Computed values

Task: estimate the rev-vdW-DF2//r²SCAN+rVV10 result for the reaction O-H* + NbCl5 → O-NbCl4* + HCl (first ligand exchange) on hydroxylated m-HfO2(-111) surface with 2.3 nm⁻² terminal and 2.3 nm⁻² bridging OH (1.31 nm² cell) (remark: not checked against measurements).
Answer: E(separated products) − E(separated reactants) at the best site found -1.81 eV

Task: estimate the ωB97M-V/SMD//B3LYP-D4 result for Ge-O bond breaking by HCl(aq) in SiGe modeled as a GeH(SiH3)2-OH cluster (3 further explicit waters, etchant at 1 mol/L, its parts already together, associative path) (remark: this method missed its lab check).
Answer: maximum Gibbs energy rise from the reactants or any minimum to a later transition state at 25 °C 15.8 kJ/mol and per-bond log10 TST rate (rate in s⁻¹) for 1 M preassociated etchant at T = 25 °C 10.0